Computed values

Formula, System, Theory, Remark, Sole stable charge state within the In0.5Ga0.5As band gap [e]
an As vacancy with added 2 F near the interface of Al2O3 on As-terminated In0.5Ga0.5As(001), "1.1 Å into the In0.5Ga0.5As from interface 1, the upper As-terminated (001) face of In0.5Ga0.5As against Al2O3", HISS, one site in one model; shallow levels aren't counted, 1